DFT results

According to MACE-MPA-0 (machine-learned potential), FeMoPBi in P3m1, no. 156 (shear strain of +2.25% between the [0001] and [1-100] directions) has a strain energy per atom of 0.832 meV/atom and a τ of 0.677 GPa.